Simulation summary

HSE06 hybrid DFT predicts that Cs<sub>2</sub>Rb<sub>2</sub>OAt<sub>2</sub> (I4/mmm) has a calculated min. direct gap of 2.021 eV, a hole conductivity effective mass (directional harmonic mean) of 1.623 mₑ, a G<sub>H</sub> of 4.23 GPa, an isotropic Young's modulus in the Voigt–Reuss–Hill (VRH) scheme of 11.06 GPa, a second-order elastic constant C<sub>11</sub> of 19.77 GPa and a second-order elastic constant C<sub>12</sub> of 6.71 GPa. evGW0@r2SCAN predicts that MgScAlO4 (Imma) has a calculated E<sub>gap</sub> of 7.30 eV. PET-OMat-S (machine-learned potential) predicts that In3Al3NP5 (P3m1) has an average volume per atom of 21.8 A^3/atom. r2SCAN meta-GGA gives Cu2ZnGeTe3S (Cm) (+1.2% uniaxial strain along [010]) a distance from S to its farthest first-shell neighbor of 2.390 angstrom and a mean transverse normal strain of -0.343 %.